{"compound": "Ir7Co intermetallic", "space_group": "I4/mmm", "method": "PBEsol+DMFT", "largest local d moment surviving at long times in the paramagnet [μ_B]": 0.660, "largest equal-time local magnetic moment of any d shell [μ_B]": 1.548, "quasiparticle mass enhancement 1/Z": 1.233}
{"compound": "CsRbNbCl4Br2", "space_group": "I-4m2", "system": "+1.5% uniaxial strain along [001]", "method": "PBEsol+DMFT", "largest local d moment surviving at long times in the paramagnet [μ_B]": 0.924, "largest equal-time local magnetic moment of any d shell [μ_B]": 1.613}